First-principles data

Mg-Si co-doped h-BN-like AlN (8.33% Mg, 8.33% Si of cation sites), constrained to be planar, in-plane lattice fixed to that of wurtzite (0001) at -1% biaxial strain, one Al40Mg4Si4N48 special quasirandom structure | r²SCAN+rVV10 (remark: not checked against measurements) | relative energy (wurtzite film = 0): 499.0 meV per formula unit